crystal & symmetry & system & theory & computed band gap [eV] & observed \\
\hline
tetragonal InAgSe₂ & - & -1.5% uniaxial deformation along [110] & GAM & 0.2 & unstrained InAgSe2 (I-42d): band gap = 1.18 eV \\
InSbTe3 & P21/m & on the lattice of BiSbTe3 & HSE06 hybrid DFT & 0.5 & - \\
Ga₂Sc & P2₁/m, #11 & - & HISS & 0.0 & - \\
Sr3BPO3 & P63/mmc & on the lattice of Ba3BPO3 & DD-r²SCANH & 3.1 & - \\